Computed values

Au-Cu-Sn compound Au₃CuSn₄ in P3̄m1, No. 164 by GGA-PBE -> lattice constant a 4.365 Å, lattice constant c 10.99 Å
Sc3GaN4 in R-3m, C substituting for N (next to 3 Ga and 3 Sc), 1 in 16 by r²SCAN -> lattice constant a 3.159 Å, lattice constant c 30.43 Å, mean distance from the doped site to its 6 nearest neighbours 2.197 Å, change in volume per atom 0.838 %
Ta-Mo-Co compound TaMoCo₆ in P4/mmm, No. 123, W substituting for Ta (WTa), 1 of 4 replaced by GGA-PBEsol -> lattice constant a 5.034 Å, lattice constant c 3.555 Å, mean distance from the doped site to its 12 nearest neighbours 2.507 Å, change in volume per atom -0.401 %
Fe-Co-Ni compound Fe₇CoNi₆ in P4/mmm, No. 123, Cu substituting for Ni (CuNi) (site 2 of 3), 16.7% Cu doping by GGA-PBEsol -> lattice constant a 2.468 Å, lattice constant c 24.89 Å, mean distance from the doped site to its 12 nearest neighbours 2.524 Å, change in volume per atom 0.848 %
Ag3AsS4 in P-43m by r²SCAN -> lattice constant a 5.665 Å
Ga₄PAs₂Sb in R3m, No. 160 by GGA-PBEsol -> lattice constant a 4.044 Å, lattice constant c 39.71 Å
SnGe₂Sb₂Te₆ in Cm, No. 8 by r2SCAN+rVV10 -> lattice constant a 7.360 Å, lattice constant b 4.254 Å, lattice constant c 21.64 Å
CoNiSi₄ (cobalt nickel silicide) in Pmmn, No. 59 by GGA-PBE -> lattice constant a 3.802 Å, lattice constant b 5.388 Å, lattice constant c 7.616 Å, density 4.895 g/cm³, mean distance to the nearest neighbour 2.312 Å, mean distance from Ni to its 8 nearest neighbours 2.343 Å
Mg₄PbP₂As₂ in P4/mmm, No. 123 by r²SCAN -> lattice constant a 4.395 Å, lattice constant c 11.43 Å
Zr in Cmcm by GGA-PBE -> lattice constant a 3.235 Å, lattice constant b 5.600 Å, lattice constant c 5.167 Å, density 6.473 g/cm³, mean distance to the nearest neighbour 3.184 Å, mean distance from Zr to its 12 nearest neighbours 3.211 Å; vs observed: Zr (P63/mmc): density 6.45 g/cm³ (given as specific gravity)
InGa₂P₃ (indium gallium phosphide) in Cm, No. 8, Mg substituting for In (MgIn), -3.6% (112̄0) biaxial strain ({110} of the parent cubic lattice), 25% Mg-doped by GGA-PBE -> lattice constant a 6.677 Å, lattice constant b 4.079 Å, lattice constant c 9.479 Å, mean distance from the doped site to its 4 nearest neighbours 2.440 Å, change in volume per atom -0.431 %
Sn₂Sb₂SeTe₄ in Cm, No. 8 by GGA-PBEsol -> lattice constant a 13.53 Å, lattice constant b 6.113 Å, lattice constant c 9.594 Å, density 6.278 g/cm³, mean distance to the nearest neighbour 2.915 Å, β of the conventional cell 134.5 °
hP12-WB2 in P63/mmc, Mo substituting for W, 1 in 16 by GGA-PBEsol -> lattice constant a 3.002 Å, lattice constant c 13.95 Å, mean distance from the doped site to its 10 nearest neighbours 2.335 Å, change in volume per atom -0.041 %
W₃MoTe₈ (tungsten molybdenum telluride) in Pm, No. 6, Sb substituting for Te (SbTe) (site 8 of 8), 1 of 16 replaced by PBE+D3(BJ) -> lattice constant a 6.319 Å, lattice constant b 3.488 Å, lattice constant c 13.31 Å, mean distance from the doped site to its 3 nearest neighbours 2.801 Å, change in volume per atom -1.101 %
WGeSi in I4mm, No. 107, Al substituting for Si (AlSi), 1 of 9 replaced by GGA-PBEsol -> lattice constant a 3.259 Å, lattice constant c 8.043 Å, mean distance from the doped site to its 10 nearest neighbours 2.684 Å, change in volume per atom 0.499 %
monoclinic InGaO3 in C2/m by GGA-PBE -> lattice constant a 13.18 Å, lattice constant b 3.261 Å, lattice constant c 6.078 Å, density 6.042 g/cm³, mean distance to the nearest neighbour 1.922 Å, β of the conventional cell 101.8 °